Calculated properties

Sn7Si5 (space group #6), neutral V_{Si} center (site 4 of 5), 24-atom supercell
functional: HSE06
calculated gap between filled and empty levels: 0.000 eV

L12 Pd3Sn (space group Pm-3m), Mn substituting for Sn, 1 in 8
functional: HSE06
remark: doubtful: the moment doesn't fit the electron count, so bands are partly filled on this k-mesh
calculated gap between filled and empty levels: 0.000 eV
net spin moment of the cell: 4.75 μB
largest spin moment on one atom: 4.406 μB

CuTa2O6 (space group #71)
functional: HSE06
calculated gap between filled and empty levels: 3.017 eV
largest spin moment on one atom: 0.756 μB

HgInAsSe (space group #160), Cd_{In} center, 1 in every 7 substituted
functional: HSE06
calculated gap between filled and empty levels: 0.000 eV

RbTlBr3 (space group #148), Cs_{Rb} center, 1 in every 6 substituted
functional: HSE06
calculated gap between filled and empty levels: 1.770 eV

SO3 (space group #14), Br_{O} center (site 1 of 3), 1 in every 24 substituted
functional: GW (G₀W₀@r2SCAN)
calculated gap between filled and empty levels: 3.978 eV

In2GaAs2Sb (space group Pm), Hf substituting for In (site 1 of 4), 12.5% Hf
functional: PBEsol
calculated gap between filled and empty levels: 0.000 eV

K2MnI5 (space group #107), neutral V_{I} center (1-fold site), 32-atom supercell
functional: PBEsol
calculated gap between filled and empty levels: 0.000 eV

SnPt2SSe5 (space group #156)
functional: HSE06+D3(BJ)
calculated gap between filled and empty levels: 0.189 eV
calculated widest gap near the Fermi level: 0.541 eV

In5Ga2AsSb6 (space group #8), Sn_{Sb} center (site 4 of 6), dopant: Sn, 16.7%
functional: HSE06
calculated gap between filled and empty levels: 0.000 eV

InGaPSb (space group #115)
functional: LDA
calculated gap between filled and empty levels: 0.000 eV

BaCu2SnSe4 (space group Ama2), Pb substituting for Sn, 1 in 4
functional: HSE06
calculated gap between filled and empty levels: 1.229 eV